Calculated properties

Calculations on trigonal ordered In0.25Ga0.375Al0.375P (space group P3m1) with evGW0@r²SCAN yield a theoretical minimum direct band gap of 2.167 eV.
Measurements on unstrained Bi2Se3 (tetradymite, R-3m) find a band gap of 0.27 eV (298 K). With TASK, we obtain for trigonal bismuth triselenide (Bi2Se3) (space group P31c) ((10-10) biaxial strain, ε = +1%) a theoretical minimum direct band gap of 1.649 eV.
Calculations on trigonal Ca2SeF2 (space group P-3m1) (in the Ca2SF2 lattice) with DSH yield a theoretical minimum direct band gap of 5.205 eV.
Calculations on tetragonal NaLuO2 (space group I4_1/amd) with DFT-PBEsol yield a theoretical minimum direct band gap of 3.786 eV.